transition-state theory on HSE06-D3(BJ)//r2SCAN+rVV10 gives the reaction MeSO3H → O3SMe* + H* (by O-H scission, opening one of the surface's Si-O bonds; MeSO3H = methanesulfonic acid) on amorphous SiO2 surface with an OH density of 4.1 nm⁻² (1.45 nm² cell, gas at 10 Pa) (remark: r2SCAN+rVV10 missed its lab check on sticking probabilities; a lower path may exist; one patch of a glass that a learned potential made; the slab has a lower form; with estimated vibrations) a log10 of the forward rate constant from the adsorbed state (s⁻¹) at 250 °C of -1.7.
transition-state theory on optB88-vdW//r2SCAN+rVV10 predicts that the reaction SiH3Me → SiH2Me* + H* (SiH3Me = methylsilane) on amorphous Al2O3 surface with an OH density of 7.2 nm⁻² (1.11 nm² cell, gas at 10 Pa) (remark: r2SCAN+rVV10 missed its lab check on sticking probabilities; includes a surface proton's move; one patch of a glass that a learned potential made; the slab has a lower form; with estimated vibrations) has a log10 of the forward rate constant from the adsorbed state (s⁻¹) at 250 °C of 0.4.
transition-state theory on rev-vdW-DF2//r2SCAN+rVV10 predicts that the reaction N-[C4H8O]* + HfCp2Me2 → N-Hf(C5H5)2Me* + [C4H8O]Me* (HfCp2Me2 = bis(cyclopentadienyl)dimethylhafnium) at a full inhibitor layer of butanal (bound by butanal → C4H8O*; 0.9 per nm²) on amorphous Si3N4 film surface with NH2 and NH site densities of 4.3 and 4.3 nm⁻², respectively (1.16 nm² cell, gas at 10 Pa) (remark: not checked against measurements; a structure isn't fully relaxed; from a constrained structure, not a true saddle; its edge-sharing tetrahedra may be unusually reactive; one patch of a glass that a learned potential made; the slab has a lower form; with estimated vibrations) has a log10 of the forward rate constant from the adsorbed state (s⁻¹) at 250 °C of -31.6.
transition-state theory on optB88-vdW//r2SCAN+rVV10 predicts that the reaction tBuCOOH → C5H9O2* + H* (by C-H scission; tBuCOOH = pivalic acid) on bare ruthenium(0001) (1.01 nm² cell, gas at 10 Pa) (remark: r2SCAN+rVV10 missed its lab check on sticking probabilities; with estimated vibrations) has a log10 of the forward rate constant from the adsorbed state (s⁻¹) at 250 °C of 4.3.